compound & case & theory & remark & mean Bader charge of H2O bound to 1 cation (at the face with the higher vacuum level) [e] \\
\hline
antipolar o-Hf0.5Zr0.5O2 (211) film (Pbca, freestanding, 5 cation layers thick) & Miller indices referred to a 10.0 × 5.2 × 5.1 Å cell, alternating Hf and Zr planes, 8 H2O adsorbed per 90 Å² cell on each surface & r²SCAN+rVV10 & not checked against measurements; some molecules are loosely bound and turn easily; sensitive to the arrangement of H & 0.00 \\